## NH₂/NH-terminated β-Si₃N₄(0001) (6.0 NH₂ nm⁻², 6.0 NH nm⁻²), band of the N-H stretch of hydrogen-bonded NH bonded to two Si (the higher in wavenumber of 2 such; one mode per cell) at the reacting site after the step N-H* + SiMe3Cl → N-SiMe2Cl* + CH4, 1.5 nm² surface cell
DFT (PBEsol) results
remark: not checked against measurements; the product may have lower forms; rough, from few k-points
sum of the two in-plane components of the infrared intensity per cell: 400 km/mol

## H-terminated Si(001)-(2×1), band of the Ge-H stretch of GeH2 bonded to two Si (the higher in wavenumber of 2 such; one mode per cell) at the reacting site before the step H* + H* → H2(g) (with one atom from each of two neighbouring top atoms that aren't dimerised (SiH-H and GeH-H); each site atom also has an outer H), 2.4 nm² surface cell
rev-vdW-DF2 results
remark: not checked against measurements
surface-normal component of the infrared intensity per cell: 8.3 km/mol

## hydroxylated (101) face of α-cristobalite SiO₂ with 4.9 OH nm⁻² present as single silanols, band of the O-H stretch of OH bonded to Hf and Si (one mode per cell) at the reacting site after the step O-H* + Hf(OMe)4 → O-Hf(OMe)3* + MeOH, 1.6 nm² surface cell
rev-vdW-DF2 results
remark: not checked against measurements; the product may have lower forms
surface-normal component of the infrared intensity per cell: 15 km/mol

## hydroxylated α-Al₂O₃(0001) slab bearing 15.3 bridging OH per square nanometer of surface, band of the Mo-F stretch of F bonded to Mo (one mode per cell) at the reacting site after the step O-MoF5* + H2O → O-MoF4(OH)* + HF (earlier: MoF6 binds at O-H and loses F as HF), 1.4 nm² surface cell
DFT (PBEsol) results
remark: not checked against measurements; the product may have lower forms
surface-normal component of the infrared intensity per cell: 13 km/mol

## hydroxylated m-HfO₂(1̄11) with 2.3 terminal and 2.3 bridging OH groups per nm², band of the torsion of OH bonded to Hf (one mode per cell) at the reacting site before the step O-H* + HfBr4 → O-HfBr3* + HBr, 1.3 nm² surface cell
r²SCAN+rVV10 results
remark: not checked against measurements
surface-normal component of the infrared intensity per cell: 52 km/mol

## hydrogen-covered (100) face of Si₀.₅Ge₀.₅ (2×1 phase, one H bound to each dimer atom), band of the bend of SiH bonded to two Ge and Si (2 modes per cell) at the reacting site before the step Si-H* + MoO2Cl2 → Si-MoO2Cl* + HCl, 1.2 nm² surface cell
DFT (PBEsol) results
remark: not checked against measurements; one random arrangement of the alloy
surface-normal component of the infrared intensity per cell: 0.1 km/mol